crystal & space group & case & functional & result \\
\hline
Mo & Im-3m & - & DFT-r2SCAN & conduction-electron mean free path at 300 K 13.28 nm \\
InGaAl₂N₃Sb & Pm & - & DFT-r2SCAN & density of states within about 0.2 eV of the Fermi energy 0.173 states/eV per atom \\
Zn₂SSe & P3m1 & -0.5% biaxial strain in the (0001) plane & DFT-r2SCAN & a 3.881 Å; cell parameter along the c axis 6.428 Å; ρ 4.788 g/cm³; mean nearest-neighbour distance 2.359 Å; shortest Se nearest-neighbour distance 2.416 Å; maximum distance from Se to its first-shell neighbors 2.455 Å \\
V₂MoN₃ & R32 & - & DFT-PBEsol & cell volume per atom 8.9 Å3/atom \\